DFT results

We ran DFT (r2SCAN) on monoclinic nickel niobium selenide (NiNb2Se6) (C2/m) and found that its density of states within about 0.2 eV of the Fermi level is 0.194 states/eV per atom.

When monoclinic intermetallic NiAg4Cu3 (C2/m) is calculated with DFT-PBEsol, the volume is 14 Å³ per atom.

When tetragonal beryllium sodium fluoride (BeNa2F4) (I-42m) is calculated with SevenNet-0 (machine-learned potential), the lowest optical phonon at the zone centre (negative if imaginary) is 63.62 cm⁻¹.

We ran DFT-PBEsol on ThCr2Si2-type Pd2BaAs2 (pressurized to 3 GPa) and found that its density of states within about 0.2 eV of the Fermi level is 0.420 states/eV per atom.

We ran DFT (r2SCAN) on trigonal cesium lutetium zinc fluoride (CsLuZnF6) (P312) and found that its volume is 20 Å³ per atom.

When trigonal intermetallic CuAuAgSn2 (P3m1) is calculated with PET-OMat-S (machine-learned potential), the volume is 21 Å³ per atom.

We ran RPA@PBEsol on VIr (Pm-3m) (remark: doubtful: it includes the strain energy of another functional's geometry) and found that its energy of formation is -0.3 eV per atom.

We ran PET-OMAD-S (machine-learned potential) on tetragonal intermetallic Sc5RhPt4 (P4/mmm) and found that its lowest optical phonon at the zone centre (negative if imaginary) is 42.03 cm⁻¹.

We ran DFT (LDA) on orthorhombic SnGe3Te4 (Pmmm) and found that its computed band gap is 0.0 eV.

We ran SevenNet-0 (machine-learned potential) on Co2SiGe (P21) and found that its energy of formation is -0.4 eV per atom.

We ran DFT (r2SCAN) on cubic lithium palladium antimonide (LiPd2Sb) (Fm-3m) and found that its density is 8.964 g/cm³, its mean distance to the nearest neighbour is 2.739 Å, its lattice constant a is 6.325 Å and its mean distance from the Li site to its 8 nearest neighbours is 2.739 Å.

When trigonal intermetallic Ti4W5 (P-3m1) (under biaxial strain of -1% in the (10-10) plane) is calculated with hybrid DFT (HSE06), the volume is 16 Å³ per atom.